Simulation summary

cleavage of the Si–O bond by H$_3$PO$_4$ in water for the Si(OH)F$_2$-OSiH$_3$ cluster model of SiO$_2$, associative attack at 1 molar etchant, with 4 more water molecules included explicitly | r²SCAN-D4/SMD//B3LYP-D4 (remark: this method missed its lab check) | complexation free energy at 25 °C (reactant complex minus separated reactants): 6.1 kJ mol⁻¹ | Gibbs free energy of the first transition state (Si-O bond formation) relative to the separated reactants at 25 °C: 29.0 kJ mol⁻¹ | relative free energy ΔG of the adduct IM1 at 25 °C (separated reactants taken as zero): 8.3 kJ mol⁻¹ | free energy of intermediate 2 (an adduct) with respect to the isolated reactants at 25 °C: 33.7 kJ mol⁻¹ | Gibbs free energy of TS3 (Si-O bond cleavage) relative to the separated reactants at 25 °C: 43.9 kJ mol⁻¹ | free energy of the product complex with respect to the isolated reactants at 25 °C: 24.4 kJ mol⁻¹
reaction of the OH⁻ anion with Al(OH)$_2$(H$_2$O)–PH$_2$ (model compound for AlP) that cleaves the Al–P linkage in water, microsolvated by 3 additional H2O, c(etchant) = 1 mol/L, bond hydrolysis | DLPNO-CCSD(T)/CBS//B3LYP-D4 plus ωB97M-V/SMD solvation (remark: this method missed its lab check; includes the metal's uptake of water; the metal may hold too few waters) | complexation free energy at 25 °C (reactant complex minus separated reactants): -67.9 kJ mol⁻¹ | relative Gibbs free energy of TS1 vs. separated reactants (Al–P cleavage, 25 °C): -32.1 kJ mol⁻¹ | ΔG$_{INT}$ relative to infinitely separated reactants (bond cleaved, no new group besides water bound to the metal), 25 °C: -56.8 kJ mol⁻¹ | free energy of the product complex with respect to the isolated reactants at 25 °C: -142.0 kJ mol⁻¹
silicon nitride wet-etch step in which aqueous H$_3$O⁺ breaks the Si-N bond of the model cluster SiF$_3$-N(SiH$_3$)$_2$ by acid hydrolysis, no extra explicit H2O, [etchant] = 1 M, associative mechanism | LC-ωPBE-D3(BJ)/SMD//B3LYP-D4 (remark: this method missed its lab check; with so few waters the separated reactants lie too high, so the etchant seems too reactive) | complexation free energy at 25 °C (reactant complex minus separated reactants): 30.1 kJ mol⁻¹ | Gibbs free energy of the first transition state (Si-O bond formation) relative to the separated reactants at 25 °C: 50.3 kJ mol⁻¹ | ΔG$_{IM}$ relative to the sum of the isolated reactants (adduct intermediate, T = 25 °C): 15.2 kJ mol⁻¹ | ΔG(TS2, Si–N cleavage + H transfer) vs. separated reactants at 25 °C: 98.0 kJ mol⁻¹ | free energy of the product complex with respect to the isolated reactants at 25 °C: -45.3 kJ mol⁻¹
aqueous cleavage of the Si-Ge bond of SiH-Ge at a corner of a ten-atom cage cut from silicon and capped with H, as on a (111) face, with Si elsewhere (a cluster model of SiGe) by HF, associative attack at 1 molar etchant, with 3 more water molecules included explicitly | PBE0-D3(BJ)/SMD//B3LYP-D4 (remark: this method missed its lab check) | complexation free energy at 25 °C (reactant complex minus separated reactants): 25.8 kJ mol⁻¹ | Gibbs free energy of the first transition state (Si-F bond formation and H transfer) relative to the separated reactants at 25 °C: 88.9 kJ mol⁻¹ | relative free energy ΔG of the adduct IM1 at 25 °C (separated reactants taken as zero): 82.6 kJ mol⁻¹ | free energy of intermediate 2, with the bond cleaved and a new group on the centre, relative to the isolated reactants at 25 °C: 90.3 kJ mol⁻¹ | free energy of the third activated complex (H transfer) relative to the sum of the individual reactant free energies at 25 °C: 92.6 kJ mol⁻¹ | free energy of the product complex with respect to the isolated reactants at 25 °C: 13.7 kJ mol⁻¹
etch reaction of GeH(OH)$_2$-GeH$_3$ with N(CH$_3$)$_4$⁺/OH⁻ (germanium cluster model, Ge-Ge bond breaking, aqueous), with 3 extra water molecules treated explicitly, 1 mol L⁻¹ preassembled etchant, via an associative pathway | LC-ωPBE-D3(BJ)/SMD//B3LYP-D4 (remark: this method missed its lab check) | complexation free energy at 25 °C (reactant complex minus separated reactants): 4.9 kJ mol⁻¹ | Gibbs free energy of the first transition state (Ge-O bond formation and 2 H transfers) relative to the separated reactants at 25 °C: 36.9 kJ mol⁻¹ | relative free energy ΔG of the adduct IM1 at 25 °C (separated reactants taken as zero): 22.4 kJ mol⁻¹ | free energy of the second transition state (Ge–Ge bond breaking) with respect to the isolated reactants at 25 °C: 71.5 kJ mol⁻¹ | free energy of intermediate 2, with the bond cleaved and a new group on the centre, relative to the isolated reactants at 25 °C: 59.4 kJ mol⁻¹ | free energy of the third activated complex (H transfer) relative to the sum of the individual reactant free energies at 25 °C: 75.4 kJ mol⁻¹
aqueous HF attack breaking the Si-O bond of Si(CH$_2$NH$_2$)(OH)$_2$-OSiH$_3$ (cluster model of a low-k dielectric film or a silane monolayer), associative attack at 1 molar etchant, with 3 more water molecules included explicitly | ωB97M-V/C-PCM//B3LYP-D4 (remark: this method missed its lab check) | complexation free energy at 25 °C (reactant complex minus separated reactants): -30.5 kJ mol⁻¹ | Gibbs free energy of the first transition state (Si-F bond formation) relative to the separated reactants at 25 °C: -1.9 kJ mol⁻¹ | ΔG$_{IM}$ relative to the sum of the isolated reactants (adduct intermediate, T = 25 °C): -18.0 kJ mol⁻¹ | ΔG of TS2 vs. separated reactants (Si–O cleavage, 25 °C): 16.9 kJ mol⁻¹ | free energy of the product complex with respect to the isolated reactants at 25 °C: -7.4 kJ mol⁻¹
Zr-O hydrolysis step in acidic wet etching of ZrO$_2$ (modeled by the ZrF$_3$-OZr(OH)$_3$ cluster) with aqueous H$_3$O⁺, microsolvated by 3 additional H2O, c(etchant) = 1 mol/L, bond hydrolysis | r²SCAN-D4/SMD//B3LYP-D4 (remark: this method missed its lab check; includes the metal's uptake of water; the metal may hold too few waters; forms with a further bridge, which can be much lower, were left out) | complexation free energy at 25 °C (reactant complex minus separated reactants): -115.0 kJ mol⁻¹
the aqueous cleavage of the Sc-N bond of ScF2(H2O)-NHSc(OH)2(H2O) (a cluster model of ScN) by H3PO4, 3 further explicit waters, etchant at 1 mol/L, a path on which the metal first binds the new group | ωB97M-V/SMD//B3LYP-D4 (remark: this method missed its lab check; includes the metal's uptake of water; the metal may hold too few waters; forms with a further bridge, which can be much lower, were left out) | complexation free energy at 25 °C (reactant complex minus separated reactants): -124.0 kJ mol⁻¹ | Gibbs free energy of the first transition state (Sc-O bond formation) relative to the separated reactants at 25 °C: -112.7 kJ mol⁻¹ | relative Gibbs energy ΔG of the intermediate (bond uncleaved, incoming non-water group bound to the metal, 25 °C, separated reactants as zero): -157.8 kJ mol⁻¹ | ΔG(TS2, Sc–N cleavage + H transfer) vs. separated reactants at 25 °C: -97.1 kJ mol⁻¹ | free energy of the product complex with respect to the isolated reactants at 25 °C: -199.3 kJ mol⁻¹